| formula | symmetry | functional | result |
|---|---|---|---|
| monoclinic AgSr2Sb2 | C2/m | r²SCAN+rVV10 | real part of the dielectric function at 633 nm 16; imaginary dielectric function ε2(633 nm) 14 |
| triclinic Cr2YSr3O8 | P1 | r²SCAN+U | formation energy from the elements -2.98 eV/atom |
| orthorhombic Ba3TeSe2 | Immm | r²SCAN+rVV10 | energy above hull (E_hull) 18 meV/atom; atomisation energy per atom 4.71 eV/atom; ρ 5.02 g cm⁻³; formation energy with SOC -2.281 eV/atom |
| orthorhombic PdSiSe | Pca21 | DFT-r2SCAN | shear modulus 61.0 GPa; Young modulus 156 GPa; Poisson's ratio ν 0.27; ρ 6.61 g cm⁻³; inverse volume compressibility 115 GPa; universal elastic anisotropy index 0.37 |
| trigonal Re2ZnO8 | P-3m1 | r²SCAN+rVV10 shifted to the HSE06 gap | static refractive index n(0) 1.94; ε∞ 3.76; n(589 nm) 1.98; double refraction at long wavelengths 0.009; Δn at 589 nm 0.009; Vd 30 |
| monoclinic Ga4Sr5Ba | C2/m | DFT-r2SCAN | bulk modulus K 24 GPa |
| tetragonal Nb3Sr2CsO10 | P4/mmm | DFT-r2SCAN | bulk modulus divided by modulus of rigidity 1.80; longitudinal elastic wave velocity (vl) 5.72 km/s; transverse wave speed cT 3.23 km/s; average elastic wave velocity vm 3.59 km/s; TD 434 K; κL,min 1.1 W/m·K |
| PbBi2Te2Se2 | R-3m | r²SCAN+rVV10 | energy above hull (E_hull) 0.0 meV/atom; atomisation energy per atom 3.10 eV/atom; ρ 7.73 g cm⁻³; formation energy with SOC -0.347 eV/atom |
| tetragonal RhLa3Se2 | I4/mmm | r²SCAN+rVV10 | plasma energy ħω_p 3.54 eV; root-mean-square Fermi velocity 4.40 ×10⁵ m/s; figure of merit ρ0λ 19.4 ×10⁻¹⁶ Ω m²; smallest intraband plasma frequency 2.61 eV; highest plasma frequency ωp in any direction 3.93 eV; ρ × λ (best axis) 16.5 ×10⁻¹⁶ Ω m² |
| cubic double perovskite ReCaBa2O6 | - | DFT-r2SCAN | net magnetization 0.10 μ_B/atom |
| trigonal CuRhSr6 | P-31c | DFT-r2SCAN | EFG tensor eigenvalue Vzz for Cu 0.63 ×10²¹ V/m²; asymmetry parameter of the electric field gradient at Cu 0.00; modulus of the copper nuclear quadrupole coupling e²Qq/h 3.36 MHz; maximum copper nuclear quadrupole resonance (NQR) frequency 1.68 MHz |
| monoclinic MoTl2I2Cl4 | C2/m | r²SCAN+U+rVV10 | VB1–VB2 splitting in the spin channel of the VBM 0.05 eV |
| BaZn2F6 | C2/m | DFT-r2SCAN | EFG tensor eigenvalue Vzz for Ba 10.6 ×10²¹ V/m²; asymmetry parameter of the electric field gradient at Ba 0.37; modulus of the barium nuclear quadrupole coupling e²Qq/h 60.5 MHz; maximum barium nuclear quadrupole resonance (NQR) frequency 31.0 MHz; EFG tensor eigenvalue Vzz for Zn 3.96 ×10²¹ V/m²; asymmetry parameter of the electric field gradient at Zn 0.72 |
| monoclinic PuK2F7 | C2/c | r²SCAN+U | formation energy from the elements -3.32 eV/atom |
| tetragonal AlGa4Pt3Sr2 | P-4m2 | DFT-r2SCAN | real part of the dielectric function at 633 nm -10; imaginary dielectric function ε2(633 nm) 15 |
| Bi6OsO12 | R-3 | DFT-r2SCAN | minimum osmium–oxygen bond distance d_min 1.93 angstrom; minimum bismuth–oxygen bond distance d_min 2.17 angstrom |